Lu4 N2 S1 Se1 Te1 (space group #8) | vdW-DF-C09 (remark: doubtful: it includes the strain energy of another functional's geometry) | Lu$_4$N$_2$S$_2$Se–Lu$_4$N$_2$Te$_2$Se mixing energy (C2/m endmembers as reference): 21.70 meV atom⁻¹